First-principles data

| crystal | symmetry | method | formation energy [eV/atom] |
|---|---|---|---|
| Mg18Pb11O40 | C2/m, monoclinic | r2SCAN meta-GGA | -2.0 |